DFT results

## Y6PtAs2S3 [C2/m]
r2SCAN results
spectral position of the reflectivity minimum: 570 nm
reflectance R(λ_dip): 23 %

## Al₄Ru₅Hf [#123]
r2SCAN results
spectral position of the reflectivity minimum: 630 nm
reflectance R(λ_dip): 32 %

## MgY₆Se₈ [#225]
r2SCAN+rVV10 results
spectral position of the reflectivity minimum: 500 nm
reflectance R(λ_dip): 6 %

## V₄GeC₂P [#187]
r2SCAN results
spectral position of the reflectivity minimum: 420 nm
reflectance R(λ_dip): 41 %